Computed values

transition-state theory on PBEsol gives a single Cu adatom at a B step (with a triangular microfacet) of Rh(111) (remark: the same calculation in r2SCAN+rVV10 missed its lab check on barriers) a jump rate per path over the step edge to the lower terrace at 25 °C of 1000 s⁻¹, a jump rate per path over the step edge to the lower terrace at 100 °C of 76000 s⁻¹, a jump rate per path over the step edge to the lower terrace at 250 °C of 1e+07 s⁻¹ and a jump rate per path over the step edge to the lower terrace at 400 °C of 1.5e+08 s⁻¹. transition-state theory on r2SCAN+rVV10 predicts that an isolated Cu adatom at an Sn-alloyed A-type step edge on Cu(111) (Sn in alternate edge sites) (remark: this method missed its lab check on barriers; the adatom is metastable, as it's lower once it enters or rearranges the surface; the added element's arrangement is assumed) has a jump rate per path over the step edge to the lower terrace at 25 °C of 58 s⁻¹, a jump rate per path over the step edge to the lower terrace at 100 °C of 8100 s⁻¹, a jump rate per path over the step edge to the lower terrace at 250 °C of 2.3e+06 s⁻¹ and a jump rate per path over the step edge to the lower terrace at 400 °C of 5.2e+07 s⁻¹. transition-state theory on RPBE with r2SCAN+rVV10's prefactor predicts that a single Rh adatom at a close-packed step on the Ir(100) surface (remark: the same calculation in r2SCAN+rVV10 missed its lab check on barriers) has a jump rate per path over the step edge to the lower terrace at 25 °C of 1.3e-08 s⁻¹, a jump rate per path over the step edge to the lower terrace at 100 °C of 0.00016 s⁻¹, a jump rate per path over the step edge to the lower terrace at 250 °C of 7.5 s⁻¹ and a jump rate per path over the step edge to the lower terrace at 400 °C of 2900 s⁻¹. transition-state theory on RPBE with PBEsol's prefactor gives a single Ru adatom at an A step (with a square microfacet), with Bi in every third site of its edge, of Ru(0001) (remark: the same calculation in r2SCAN+rVV10 missed its lab check on barriers; the adatom is metastable, as it's lower once it enters or rearranges the surface; functionals disagree on its spin; the added element's arrangement is assumed) a jump rate per path over the step edge to the lower terrace at 25 °C of 0.23 s⁻¹, a jump rate per path over the step edge to the lower terrace at 100 °C of 100 s⁻¹, a jump rate per path over the step edge to the lower terrace at 250 °C of 110000 s⁻¹ and a jump rate per path over the step edge to the lower terrace at 400 °C of 5.4e+06 s⁻¹. transition-state theory on RPBE with PBEsol's prefactor predicts that a single Mo adatom at a close-packed step, with Ni in every second site of its edge, of Mo(110) (remark: the same calculation in r2SCAN+rVV10 missed its lab check on barriers; the adatom is metastable, as it's lower once it enters or rearranges the surface; the added element's arrangement is assumed; the prefactor is assumed, and may be tenfold off) has a jump rate per path over the step edge to the lower terrace at 25 °C of 9.6e-11 s⁻¹, a jump rate per path over the step edge to the lower terrace at 100 °C of 3e-06 s⁻¹, a jump rate per path over the step edge to the lower terrace at 250 °C of 0.39 s⁻¹ and a jump rate per path over the step edge to the lower terrace at 400 °C of 270 s⁻¹.